{"compound": "Ag2Au2In", "space_group": "C2/c", "method": "DFT (r2SCAN)", "net magnetic moment [μB/atom]": 0.00}
{"compound": "Bi2Ge2Se5", "space_group": "P-3m1", "method": "r2SCAN+D4", "net magnetic moment [μB/atom]": 0.00}